{"formula": "glassy InGaZnO₄", "case": "O atom (bonded to 2 In and 1 Ga; 3.14 Å from the defect) at an O vacancy holding two H (charge 0; as two H on metals; the missing O was bonded to 1 In, 1 Ga and 1 Zn; nearest metals Ga at 1.9 Å, Zn at 2.3 Å, In at 2.5 Å, Ga at 2.8 Å and Ga at 3.1 Å)", "xc": "r²SCAN", "remark": "not checked against measurements; a learned potential made the glass; includes a lasting rearrangement of the glass; with the core hole its sign may differ", "O 1s binding energy shift in the initial-state approximation, relative to the O mean in the pristine film [eV]": 0.00, "O 1s binding energy shift in the initial-state approximation, relative to the same atom without the defect [eV]": 0.07}